Simulation summary

a mean-field microkinetic model on r2SCAN+rVV10//rev-vdW-DF2 (worse than guessing on published processes) gives thermal atomic layer deposition of NiSi on NiSi(010) (Ni/Si-terminated, axes b < a < c), first dose Ni(CO)₄, second dose Si₃H₈ (doses: 10 Pa for 2 s then 100 Pa for 10 s, with 5 s purges) (remark: this model missed its lab check; growth from the precursor alone may be false; the model has no sink for the precursor's carbon, so any that stays limits growth; saturation is unsure, as dense layers rebuild the surface; unlimited, CVD-like growth from an endless supply of gas, off the film's composition, with solid C favoured) a net Ni gain per ALD cycle at a substrate temperature of 200 °C of 92 atoms/nm², a net Si gain per ALD cycle at a substrate temperature of 200 °C of 180 atoms/nm², a net Ni gain per ALD cycle at a substrate temperature of 400 °C of 11000 atoms/nm² and a net Si gain per ALD cycle at a substrate temperature of 400 °C of 22000 atoms/nm².
a mean-field microkinetic model on rev-vdW-DF2 (worse than guessing on published processes) predicts that thermal ALD of Ni on Ni(111) from Ni(EtCp)2, then O3, then H2 (doses: 10 Pa for 2 s then 100 Pa for 10 s then 100 Pa for 10 s, with 5 s purges) (remark: this model missed its lab check; may miss an oxide, with no Hubbard U; the model has no sink for the precursor's carbon, so any that stays limits growth; self-limited growth, with solid C favoured) has a net Ni gain per ALD cycle at a substrate temperature of 100 °C of 0.65 atoms/nm².